crystal & system & functional & remark & result \\
\hline
SiO$_{2}$ (amorphous, 4.1 surface OH per nm²) & C atom (in C3H8ClOSi; bonded to 3 H and C) of the adsorbed product of the step O-Si(nPr)Cl2* + H2O → O-Si(nPr)Cl(OH)* + HCl (earlier: Si(nPr)Cl3 binds at O-H and loses Cl as HCl), coverage 0.69 per nm² & r2SCAN ΔSCF on r2SCAN+rVV10 geometries & not checked against measurements; one small patch, and a learned potential made the glass; the surface is metastable, as it has a lower form; the product may have lower forms & core-level C 1s binding-energy shift (relative to C bonded to 3 H and C in gaseous Si(nPr)Cl3) -0.67 eV; initial-state part of the C 1s shift (relative to C bonded to 3 H and C in gaseous Si(nPr)Cl3) -0.20 eV; final-state (screening) part of the C 1s shift (relative to C bonded to 3 H and C in gaseous Si(nPr)Cl3) -0.47 eV \\
OH-terminated m-HfO$_{2}$($\bar{1}$11) (terminal OH: 2.3 nm⁻², bridging OH: 2.3 nm⁻²) & C atom (in C12H30HfN3; bonded to 3 H and C; one of 6 alike) of the adsorbed product of the step O-H* + Hf(NEt2)4 → O-Hf(NEt2)3* + HNEt2, coverage 0.76 per nm² & PBEsol ΔSCF on r2SCAN+rVV10 geometries & not checked against measurements; the product may have lower forms & core-level C 1s binding-energy shift (relative to C bonded to 3 H and C in gaseous Hf(NEt2)4) -0.35 eV \\
clean α-Al$_{2}$O$_{3}$(0001) & C atom (bonded to 3 H and Al, and to Al of the surface; one of 2 alike) of intact adsorbed AlMe2(OiPr), coverage 0.73 per nm² & PBEsol ΔSCF on r2SCAN+rVV10 geometries & not checked against measurements; at best metastable, as a reacted form is lower & core-level C 1s binding-energy shift (relative to C bonded to 3 H and Al in gaseous AlMe2(OiPr)) -0.04 eV \\
Ru(0001), with a quarter layer of O in hcp hollows (2×2) & C atom (bonded to 2 H and 2 C; one of 2 alike) of intact adsorbed Ru(EtCp)2, coverage 0.99 per nm² & PBEsol ΔSCF on r2SCAN+rVV10 geometries & not checked against measurements & core-level C 1s binding-energy shift (relative to C bonded to 2 H and 2 C in gaseous Ru(EtCp)2, after adding the adsorbate-free surface's work function) -0.31 eV \\
Mo(110) with one threefold-site O atom per two top-layer Mo atoms (2×1 periodicity) & C atom (bonded to H, 2 C and Mg; C-C 1.41 to 1.42 Å, C-Mg 2.48 Å; one of 5 alike) of intact adsorbed MgCp2, coverage 0.89 per nm² & RPBE ΔSCF on r2SCAN+rVV10 geometries & not checked against measurements; partly dissociated, with a bond stretched by over 18% & core-level C 1s binding-energy shift (relative to C bonded to H, 2 C and Mg in gaseous MgCp2, after adding the adsorbate-free surface's work function) -1.22 eV \\